DFT results

We ran r²SCAN on a Zn atom (with a share of the trapped electrons; neighbours O at 1.92, 1.96 and 2.01 Å; nearest metal In at 2.63 Å; 2.15 Å from the defect) at an O vacancy holding one H (charge -1; as H on metal; the missing O was bonded to 2 In and 1 Zn; nearest metals In at 1.9 Å, Zn at 2.2 Å, In at 2.2 Å, Ga at 3.3 Å and Ga at 3.6 Å) in amorphous InGaZnO4 (remark: such values missed their lab check; a learned potential made the glass; it may ionize in a larger cell; metals trap two of the electrons, and in HSE06 such forms are almost never as stable as charge +1; includes a lasting rearrangement of the glass) and found that its quadrupole coupling C_Q of ⁶⁷Zn is -16.0 MHz and its field-gradient asymmetry η is 0.59.

We ran r2SCAN on r2SCAN+rVV10 geometries on an N atom (in C2H9N2Si; bonded to H, N and Si) of the adsorbed product of the step O-SiMe2(NMe2)* + N2H4 → O-SiMe2(NHNH2)* + HNMe2 (earlier: SiMe2(NMe2)2 binds at O-H and loses NMe2 as HNMe2) on α-cristobalite SiO2(101) with 4.9 single silanols per nm² (coverage 0.61 per nm²) (remark: the product may have lower forms) and found that its Bader charge of N (ground state) is -1.16 e, its Bader charge of N (with the core hole, counting its charge) is -1.02 e and its adsorbate's gain of Bader electrons with the core hole (which overstates the charge transfer) is 0.10.

We ran harmonic transition-state theory on rev-vdW-DF2 on the reaction CH3NCH* → CH3N* + CH* on Si-terminated CoSi2(111) (remark: this method missed its lab check on barriers) and found that its log10 of the forward rate constant in s⁻¹ (200 °C) is -2.3, its log10 of the forward rate constant in s⁻¹ (300 °C) is 0.3, its log10 of the forward rate constant in s⁻¹ (400 °C) is 2.2 and its log10 of the backward rate constant in s⁻¹ (300 °C, per site at unit coverages) is 9.3.

We ran PBE0-D3(BJ)//ωB97X-D3(BJ) on the gas-phase dissociative ionization e⁻ + GeMe3(NC4H8) → GeMe3⁺ + NC4H8 + 2 e⁻ (ligand: pyrrolidino) (remark: not checked against measurements) and found that its thermochemical threshold energy at 0 K is 9.32 eV.

We ran transition-state theory on r2SCAN+rVV10 on tetrakis(dimethylamido)hafnium adsorbed on a full inhibitor layer of butylamine (bound by BuNH2 → C4H11N*; 1.7 per nm²) on amorphous Si3N4 with 4.3 NH2 and 4.3 NH per nm² (1.16 nm² cell, gas at 10 Pa) (remark: not checked against measurements; one patch of a glass that a learned potential made; the reference layer relaxed to a lower form; the slab has a lower form; with estimated vibrations) and found that its log10 of the equilibrium fractional coverage by the intact molecule, ignoring reactions (250 °C) is -8.8.

We ran HSE on hexagonal wurtzite GaN having Mg on 12.5% of its cation sites and compensating vacancies on 4.17% of its N sites (zero external stress, random alloy modelled by one Ga42Mg6N46 SQS) (remark: the same calculation in r2SCAN+rVV10 missed its lab check) and found that its optical permittivity perpendicular to c is 5.16 and its optical permittivity along c is 5.26.

When Sr-site-substituted SrTiO3 in the perovskite structure (3 Ba per 4 f.u.) (lowest arrangement found, (001) film at -2% biaxial strain, space group P4mm, pseudocubic axes a ≤ b) is calculated with r2SCAN+rVV10 (remark: not checked against measurements; for one orientation of the dopants), the lattice constant a is 3.899 Å, the lattice constant b is 3.899 Å, the lattice constant c is 4.095 Å, the volume per formula unit is 62.23 Å³ and the mean bond angle at the anions that join octahedra is 173.4 degrees.

We ran rev-vdW-DF2 on CH2OH* on Si-terminated NiSi2(111) (remark: this method missed its lab check) and found that its formation energy (against CH4(g), H2O(g) and H2(g)) is 0.82 eV.

When the reaction SiCl4(g) + H* → SiCl3* + HCl(g) (exchange with a surface group; the two bonds swap partners) at a surface Si atom at a step's edge on hydrogen-covered silicon (001)-2×1 surface containing nonrebonded SB steps (surface cell area 4.73 nm²) is calculated with transition-state theory on r2SCAN+rVV10 (remark: not checked against measurements), the log10 of the rate of crossing the barrier in s⁻¹ (from the gas at 1 Torr, per free site, 400 °C) is -15.2, the log10 of the rate of crossing the barrier in s⁻¹ (from the gas at 1 Torr, per free site, 600 °C) is -11.1, the log10 of the rate of crossing the barrier in s⁻¹ (from the gas at 1 Torr, per free site, 800 °C) is -8.5, the log10 of the rate of crossing the barrier in s⁻¹ (from the gas at 1 Torr, per free site, 1000 °C) is -6.7, the log10 of the rate constant of crossing the barrier in s⁻¹ (from the adsorbed state, 400 °C) is -6.3 and the log10 of the rate constant of crossing the barrier in s⁻¹ (from the adsorbed state, 600 °C) is -2.0.

We ran r²SCAN on Si on Al's site at the I1 stacking fault on (0001) in AlN in P63mc (charge +1) and found that its Bader charge of Si (on the site nearest the fault plane) is 3.14 e, its distance from Si to its nearest atom (on the site nearest the fault plane) is 1.777 Å, its Bader charge of Si (far from the fault) is 3.15 e and its distance from Si to its nearest atom (far from the fault) is 1.777 Å.

When the (0001) surface of GaN, three quarters of its topmost gallium atoms capped by OH and the remainder by H2O, following adsorption of 5.7 HF per square nanometer (surface unit cell of 1.05 nm²) is calculated with r2SCAN+rVV10 (remark: a rebuilt layer, which a real surface needn't reach; the polar slab has an unscreened field; the starting surface has a lower form), the mean Bader charge (added H bonded to 1 N) is 0.43 e and the mean H-N bond length (added H bonded to 1 N) is 1.022 Å.

When the gas-phase ion-pair formation e⁻ + Al(CH2Ph)Cl2 → Al(CH2Ph)Cl⁺ (rearranged) + Cl⁻ + e⁻ is calculated with B2GP-PLYP-D3(BJ)//ωB97X-D3(BJ) (remark: not checked against measurements), the thermochemical threshold energy at 0 K is 7.93 eV.

We ran HSE06 (relaxed in HSE06) on O_i in a-In-Ga-Zn-O (In:Ga:Zn = 3:2:1) (at a site where it rests at charge 0 as a peroxide ion, with O bonded to Ga at 1.93 Å, In at 2.28 Å, and O bonded to In at 2.25 Å) (remark: a learned potential made the glass; not checked against measurements, and a related check on crystals missed; one site in one model; includes a lasting rearrangement of the glass; a lower form of another sort isn't counted) and found that its transition level below conduction band (0/-1) is -0.11 eV and its transition level above valence band (0/-1) is 2.71 eV.

When Re at the bcc Mo Σ13 (431)[-111] symmetric tilt boundary (solute replacing Mo at 2.3 Å from the GB plane, coverage of 1 atom per 1.01 nm²) is calculated with r²SCAN (remark: this method missed its lab check), the segregation energy from a substitutional site in bulk Mo (negative if bound) is -0.13 eV.

We ran RPBE + transition-state theory with r2SCAN vibrations on TiSi (titanium monosilicide) in Pnma, orthorhombic (Si excess of 0.2 at.%) (remark: the same calculation in r2SCAN missed its lab check on diffusion in compounds; leaves out a mechanism that could be faster; a lower path may exist) and found that its Arrhenius activation energy at 300 °C of the net-transport (not tracer) diffusivity of whole formula units (along c) is 3.81 eV, its log10 of the net-transport (not tracer) diffusivity of whole formula units in cm²/s at 100 °C (along c) is -53.2, its log10 of the net-transport (not tracer) diffusivity of whole formula units in cm²/s at 300 °C (along c) is -35.3 and its log10 of the net-transport (not tracer) diffusivity of whole formula units in cm²/s at 400 °C (along c) is -30.3.

When a pair made of an oxygen vacancy defect and tin on the hafnium site in monoclinic hafnia in P2_1/c, monoclinic (3-fold Hf-coordinated O site, mean distance 2.08 Å, total magnetic moment 0 μB for q = 0 and 1 μB for q = -1) is calculated with DD-r2SCAN, the transition level above valence band (0/-1) is 5.17 eV and the transition level below conduction band (0/-1) is 1.41 eV.